## Fe2NpSi2 (No. 139)
PBEsol+SOC results
magnetic moment: 0.42 μB per atom